{"compound": "Nb2TiSnS8", "space_group": "No. 5", "system": "2D slab, 2 layers", "method": "r2SCAN+D3(BJ)", "cleaving energy [J m-2]": 0.4}
{"compound": "Ba2Sr2Zn", "system": "(001) film, about 13 Å thick (on the ordered crystal's own axes)", "method": "HSE12s", "electronic density of states near the Fermi level (within about 0.2 eV) [states/eV per atom]": 1.094}